DFT results

compound & space group & theory & single-crystal elastic constant C44 [GPa] & VRH Poisson's ratio & longitudinal wave speed c_L in a polycrystal [km s⁻¹] & isotropic aggregate V_S [km s⁻¹] & θ_D from elastic constants [K] \\
\hline
cubic F6Fr2NaTl & Fm-3m & LDA+SOC & 21.77 & 0.294 & 3.186 & 1.722 & 220.7 \\